{"formula": "NaCsO", "sg": "P2₁/c, #14", "xc": "DD-r2SCANH with spin-orbit coupling", "theoretical bandgap [eV]": 4.16}
{"formula": "AlSrSi", "sg": "P6̄m2, #187", "xc": "r2SCAN", "flat-surface solar absorptance [%]": 58, "plasmonic quality factor −ε1/ε2 at 633 nm": 0.00, "R at 633 nm [%]": 31, "light transmittance τv of a layer of thickness 10 nm under daylight illumination [%]": 42}
{"formula": "AgCdScI6", "sg": "P312", "xc": "evGW0 from PBE", "minimum vertical QP gap in eigenvalue-only self-consistent GW with fixed W (evGW0) [eV]": 2.96}
{"formula": "Mg2ZnAs2", "sg": "I-42d", "xc": "HSE06", "theoretical bandgap [eV]": 1.68}